Computed values

[PET-OMat-S (machine-learned potential)] Li2 Mn1 Sc1 Se4 (P2/m): wavenumber of the lowest-lying optical phonon at the Brillouin zone centre (negative if imaginary) = 14.92 1/cm
[HSE06] As1 N5 Sc6 (P31m), +0.5% biaxial strain in the (0001) plane: a = 6.370 Å, unit cell dimension c = 5.397 Å, density ρ = 3.631 g cm⁻³, average nearest-neighbor distance ⟨dNN⟩ = 2.131 Å, d_min(As–first shell) = 2.567 Å, maximum distance from As to its first-shell neighbors = 2.737 Å
[PET-MAD-S 1.6 (machine-learned potential)] Pd3In (Pm-3m): volume per atom = 16.0 Å³ per atom
[r2SCAN+D3(BJ)] Br6 Hf1 Sn1 (C2/m) (remark: doubtful: two programs disagree under rev-vdW-DF2): volume per atom = 32.7 Å³ per atom
[PET-OMat-S (machine-learned potential)] K2ScInO4 (P-6m2), +1% biaxial strain in the (0001) plane: volume per atom = 14.8 Å³ per atom
[PBEsol] FeCu3C6N6 (P-31m), -0.5% biaxial strain in the (11-20) plane: magnetic moment = 0.06 μB/atom
[mTASK] FeNi9Cu2 (P4/mmm), +1.2% uniaxial strain along [001]: magnetic moment = 0.79 μB/atom
[rev-vdW-DF2] C3 Te2 (Cmce): enthalpy of formation = 1.08 eV atom⁻¹